Calculated properties

Calculations on Cu₂Te (Cmcm) with BEEF-vdW yield a near-Fermi-level density of states (DOS, window half-width ≈ 0.4 eV) of 0.404 states/eV per atom.